Formula  Symmetry  experiment  Functional  Result
tetragonal germanium  I4/mmm, tetragonal  Ge (Fd-3m): cohesive energy = 3.87 eV per atom (bulk 3D crystal); Ge (diamond, Fd-3m): density = 5.36 g/cm³ (293 K)  DFT-r2SCAN  ρ$_{calc}$ 4.98 g/cm3; formation energy with respect to competing phases 102 meV atom⁻¹; cohesive energy of the solid 3.78 eV per atom; total DOS at the Fermi energy 0.01 per eV per atom
triclinic Be$_2$H$_7$O$_7$P$_3$  P1, triclinic  -  DFT-PBE  ρ$_{calc}$ 1.53 g/cm3; formation energy with respect to competing phases 35 meV atom⁻¹; cohesive energy of the solid 4.31 eV per atom
cubic Ni$_3$Zn  Pm$\bar{3}$m, cubic  -  DFT-r2SCAN  ρ$_{calc}$ 9.10 g/cm3; formation energy with respect to competing phases 22 meV atom⁻¹; cohesive energy of the solid 3.96 eV per atom; total DOS at the Fermi energy 0.62 per eV per atom
orthorhombic CaNi$_3$O$_6$  Cmcm, orthorhombic  -  r²SCAN+rVV10  ρ$_{calc}$ 4.61 g/cm3; formation energy with respect to competing phases -5 meV atom⁻¹; cohesive energy of the solid 4.95 eV per atom
Fe(SO4)F  C2/c  -  r²SCAN+U+rVV10  ρ$_{calc}$ 3.36 g/cm3
monoclinic Br$_4$CuRb  P2$_1$/c, monoclinic  -  r²SCAN+rVV10  ρ$_{calc}$ 4.19 g/cm3; formation energy with respect to competing phases 52 meV atom⁻¹; cohesive energy of the solid 2.67 eV per atom
monoclinic iron trichloride  C2/m, monoclinic  FeCl3 (R-3): cohesive energy = 3.05 eV per atom (heats of formation); FeCl3 (molysite, R-3): density = 2.904 g/cm³  r²SCAN+rVV10  ρ$_{calc}$ 2.90 g/cm3; formation energy with respect to competing phases 41 meV atom⁻¹; cohesive energy of the solid 3.33 eV per atom
orthorhombic Cl$_3$F$_4$InSc$_2$  Immm, orthorhombic  -  r²SCAN+rVV10  ρ$_{calc}$ 2.83 g/cm3; formation energy with respect to competing phases 23 meV atom⁻¹; cohesive energy of the solid 4.99 eV per atom